Computed values

GeSi4 (R3m, rhombohedral), +3% uniaxial deformation along [0001], cell otherwise fixed
functional: PBEsol
hole mass (harmonic mean over directions): 0.184 m_e
energy relative to the unstrained cell: 10.26 meV/atom
uniaxial stress, positive in tension: 5.259 GPa

TiSiC2 (P63mc, hexagonal), -3% uniaxial deformation along [1-100]
functional: PW91
hole mass (harmonic mean over directions): 0.500 m_e